First-principles data

Compound	Space group	System	Theory	Remark	⁶⁷Zn HFC tensor eigenvalue of least magnitude [MHz]	Zinc-67 hyperfine interaction along the principal axis of intermediate coupling strength [MHz]	Principal component of A(⁶⁷Zn) with the largest absolute value [MHz]
wurtzite ZnO	P63mc	Cu on Zn's site next to F on O's site, charge +1, spin 1/2, about Cs symmetry, nucleus: Zn with 4 O at 1.96 to 1.97 Å, 3.32 Å from the atom with the most spin, mean of 2 alike	HSE	the isotropic part lacks core polarization	-0.81	-1.43	-1.63